Task: estimate the HISS result for an ultrathin sheet of HPbOI [C2/m] (2 layers).
Answer: computed min. direct gap 3.266 eV